compound  case  theory  remark  initial-state Ga 1s binding-energy shift (relative to its element's mean in the defect-free film) [eV]  initial-state Ga 1s binding-energy shift (relative to the same atom without the defect) [eV]
low-density a-InGaZnO₄ (ρ = 5.24 g/cm³)  Ga atom (neighbours O at 1.84, 1.86 and 1.89 Å; H at 1.53 Å; nearest metal Zn at 2.85 Å; 1.53 Å from the defect) at an O vacancy with one H 3.9 Å away (charge -1; as H on metal; the missing O was bonded to 2 In and 1 Ga; the metals nearest to the vacant site are In at 1.6 Å, In at 2.0 Å, In at 2.9 Å, In at 3.5 Å and Ga at 3.5 Å)  DFT-r2SCAN  not checked against measurements; a learned potential made the glass; metals trap two of the electrons, and in HSE06 such forms are almost never as stable as charge +1; without the cell's charged background, about 0.2 eV higher per unit of positive charge; with the core hole its sign may differ  0.46  -0.12
amorphous phase of In-Ga-Zn-O with 1:3:2 cation stoichiometry  Ga atom (bonded to 4 O; 3.30 Å from the defect) at an O vacancy with one H 3.8 Å away (charge -1; as H on metal; the missing O was bonded to 3 Ga; the metals nearest to the vacant site are Ga at 1.4 Å, In at 2.1 Å, Zn at 2.4 Å, Ga at 3.3 Å and Ga at 3.4 Å)  DFT-r2SCAN  not checked against measurements; a learned potential made the glass; metals trap two of the electrons, and in HSE06 such forms are almost never as stable as charge +1; without the cell's charged background, about 0.2 eV higher per unit of positive charge; with the core hole its sign may differ  -0.15  -0.09
amorphous In-Ga oxide (In:Ga = 1:2)  Ga atom (bonded to 4 O; to 5 O without the defect; 2.19 Å from the defect) at an O vacancy holding one H (charge +1; as H on metal; the missing O was bonded to 3 Ga; nearest metals Ga at 1.7 Å, Ga at 1.9 Å, Ga at 2.2 Å, In at 3.2 Å and Ga at 3.7 Å)  DFT-r2SCAN  not checked against measurements; a learned potential made the glass; includes a lasting rearrangement of the glass; without the cell's charged background, about 0.2 eV higher per unit of positive charge; with the core hole its sign may differ  0.33  0.46
a-Ga₂O₃  Ga atom (bonded to 4 O; 2.97 Å from the defect) at an O vacancy holding one H (charge +1; as H on metal; the missing O was bonded to 3 Ga; nearest metals Ga at 1.6 Å, Ga at 2.8 Å, Ga at 3.0 Å, Ga at 3.1 Å and Ga at 3.3 Å)  DFT-r2SCAN  not checked against measurements; a learned potential made the glass; without the cell's charged background, about 0.2 eV higher per unit of positive charge; with the core hole its sign may differ  0.53  0.14